DFT results

According to r²SCAN+rVV10, a (001)-oriented surface of monoclinic LaBi5S8 (Pm) has a surface energy σ of 0.14 J/m^2.

At the r²SCAN+rVV10 level, the (0001) surface of MoSi2N4 (R3m) shows a surface energy σ of 0.21 J/m^2.

According to r2SCAN meta-GGA, the (210) surface of Si3P4 (Pmn21) has a surface energy σ of 0.92 J/m^2.

At the r2SCAN meta-GGA level, a (10-1)-oriented surface of triclinic Mg2TlSn2As5 (P1) (remark: may be polar) shows a surface energy σ of 0.66 J/m^2.